trigonal Ce2N2Se in P-3m1, under biaxial strain of -3% in the (0001) plane; DFT-HSE06; calculated energy gap: 1.9 eV
rhombohedral Na8SF6 in R-3; r2SCAN+D4; m_e*: 0.50 m_e
face-centered tetragonal indium, under uniaxial strain of -1% in the [001] direction; BLYP; (ρλ)_ab: 8.646 10⁻¹⁶ Ω m²; (ρλ)_c: 8.781 10⁻¹⁶ Ω m²
tetragonal Ni3Sc2Ca in P4/mmm; DFT-HSE06; mean atomic volume: 17 Å3/atom
monoclinic NbCuO3 in C2/m, +2% (001) biaxial strain, out-of-plane dimension fixed; MACE-MPA-0+D3(BJ) (machine-learned potential); wavenumber of the lowest-lying optical phonon at the Brillouin zone centre (negative if imaginary): 35.11 cm⁻¹
tetragonal LaAsO4 (lanthanum arsenate) in I4_1/amd; WC; mean atomic volume: 15 Å3/atom
cubic ZnCo2V in Fm-3m; TM; mean atomic volume: 11 Å3/atom
HfIr2Ga in I4/mmm, -1.6% biaxial strain in the (001) plane; HSE03+SOC; calculated energy gap: 0.0 eV
hexagonal IrCaB in P-6m2; DFT-r2SCAN; mean atomic volume: 17 Å3/atom
cubic AlIn2LiCl6 in Fm-3m; SevenNet-0 (machine-learned potential); wavenumber of the lowest-lying optical phonon at the Brillouin zone centre (negative if imaginary): -52.69 cm⁻¹
tetragonal Nb4Ta2TiZrGe4 in I4mm; r2SCAN-L; electronic density of states near the Fermi level (within about 0.4 eV): 0.470 states/eV per atom
rhombohedral CdZnC2N4 in R-3m, 1/1 superlattice; DFT-PBEsol; average high-frequency dielectric constant: 4.766; orientationally averaged refractive index in the long-wavelength limit: 2.183; birefringence Δn (n_e − n_o): 0.798